Crystal	Symmetry	Case	Theory	Calculated band gap [eV]	observed
monoclinic NbIr	P2₁/m	(0 0 1) face, 14.6 Å film	HSE06 hybrid DFT	0.00	bulk NbIr (phase not stated): band gap 0 eV (a metal, no gap)
wurtzite AlP	-	-	revTPSS	2.02	AlP (F-43m): band gap 2.45 eV (300 K, indirect)
cubic ordered HfSi₀.₂₅Ge₀.₇₅	Pm3̄m	-	sX-LDA	0.00	-
Ti5Ge	Cmmm	(100) surface, 5.8 Å film	HSE06 hybrid DFT	0.00	-
monoclinic TiWCoPtSi₄	Cm	-	DFT (PBEsol)	0.00	-
trigonal ordered Al₀.₅Ga₀.₅N	P3m1	(112̄0) face, 6.3 Å film	rSCAN	2.63	-
tetragonal Nb₂PdSi₂	P4/mbm	(1 0 0) face, 19.1 Å film	HSE06 hybrid DFT	0.00	-
rhombohedral LiSbO₃	R3̄c	(112̄0) face, 5.2 Å film	HISS	4.13	-
rhombohedral SnGeSeTe	R3m	(112̄0) face, 10.5 Å film	DFT (PBEsol)	0.32	-
Ca₃Mg₂In₂	-	(001)-oriented film, about 10 Å thick (on the ordered crystal's own axes), with Ba for the outermost Ca	r2SCAN meta-GGA	0.00	-
hexagonal IrZn₂Ge	P6₃/mmc	(0001) face, 4.1 Å film	DFT (PBEsol)	0.00	-
trigonal BeCdHgS₃	P3m1	(112̄0) face, 7.8 Å film	DFT (PBEsol)	1.66	-